{"compound": "monoclinic VMoS4", "space_group": "#8", "system": "freestanding sheet, 2 ML", "method": "HSE06+D3(BJ)", "calculated band gap [eV]": 0.00}